Computed values

Calculations on EuPS3 (P21/c) with r²SCAN and HSE06 yield a highest polar LO phonon frequency of 617 1/cm. Calculations on La2O5S2Zr2 (I4/mmm) with r²SCAN yield a highest polar LO phonon frequency of 945 1/cm. Calculations on CdMgO2 (I-42d) with r²SCAN yield a highest polar LO phonon frequency of 624 1/cm. With r²SCAN and r²SCAN+rVV10, we obtain for SrAu2SnS4 (I222) a highest polar LO phonon frequency of 355 1/cm. Calculations on Na3Ca3AlSb4 (P63mc) with r²SCAN and r²SCAN+rVV10 yield a highest polar LO phonon frequency of 325 1/cm. Calculations on FeGeMgO4 (Imma) with r²SCAN+U and HSE06 yield a highest polar LO phonon frequency of 789 1/cm. Calculations on Cl4SSm2 (C2/c) with r²SCAN yield a highest polar LO phonon frequency of 328 1/cm. With r²SCAN+U and HSE06, we obtain for LiMnO9P3 (P212121) a highest polar LO phonon frequency of 1309 1/cm. Calculations on CCa2F2O3 (Pbcn) with r²SCAN yield a highest polar LO phonon frequency of 1569 1/cm. Calculations on Ca3MnN3 (P63/m) with r²SCAN+U and HSE06 yield a highest polar LO phonon frequency of 795 1/cm. With r²SCAN, we obtain for lithium yttrium tetrafluoride (LiYF4) (I41/a) a highest polar LO phonon frequency of 587 1/cm. With r²SCAN, we obtain for Mg3O8Ta2 (C2/c) a highest polar LO phonon frequency of 841 1/cm.